compound & space group & theory & result \\
\hline
intermetallic TiTa$_2$Mn$_3$ & P4/mmm, tetragonal & DFT-r2SCAN & product of resistivity and electron mean free path along the least favourable axis 12.5 ×10⁻¹⁶ Ω m²; current spin polarization -16 % \\
intermetallic Sc$_5$Co$_4$Zn & P4/mmm, tetragonal & DFT-r2SCAN & product of resistivity and electron mean free path along the least favourable axis 134 ×10⁻¹⁶ Ω m² \\
intermetallic Au$_{10}$ZnIn$_6$ & C2/m, monoclinic & DFT-r2SCAN & product of resistivity and electron mean free path along the least favourable axis 20.1 ×10⁻¹⁶ Ω m² \\
ordered Hf$_{0.8}$Ti$_{0.2}$Zn & P4/mmm, tetragonal & DFT-r2SCAN & product of resistivity and electron mean free path along the least favourable axis 40.9 ×10⁻¹⁶ Ω m² \\
Zr$_3$SbN & Cmcm, orthorhombic & DFT-r2SCAN & product of resistivity and electron mean free path along the least favourable axis 42.8 ×10⁻¹⁶ Ω m² \\
intermetallic PaSc$_2$Os$_3$ & P-3m1, trigonal & DFT-r2SCAN & product of resistivity and electron mean free path along the least favourable axis 16.7 ×10⁻¹⁶ Ω m² \\
BaNiPdAs$_2$ (barium nickel palladium arsenide) & I-4m2, tetragonal & DFT-r2SCAN & product of resistivity and electron mean free path along the least favourable axis 36.2 ×10⁻¹⁶ Ω m² \\
Ti2PS & R3m & DFT-r2SCAN & product of resistivity and electron mean free path along the least favourable axis 13.2 ×10⁻¹⁶ Ω m² \\
Nb$_2$V$_4$Co$_3$N$_3$ (niobium vanadium cobalt nitride) & C2/c, monoclinic & DFT-r2SCAN & product of resistivity and electron mean free path along the least favourable axis 28.4 ×10⁻¹⁶ Ω m²; current spin polarization 18 % \\
Sr3Pd3Sb & Cmcm & DFT-r2SCAN & product of resistivity and electron mean free path along the least favourable axis 45.2 ×10⁻¹⁶ Ω m² \\
intermetallic LiAu$_2$ & Cmcm, orthorhombic & DFT-r2SCAN & product of resistivity and electron mean free path along the least favourable axis 19.9 ×10⁻¹⁶ Ω m² \\
intermetallic Sr$_2$Ag$_7$In & P-4m2, tetragonal & DFT-r2SCAN & product of resistivity and electron mean free path along the least favourable axis 17.9 ×10⁻¹⁶ Ω m² \\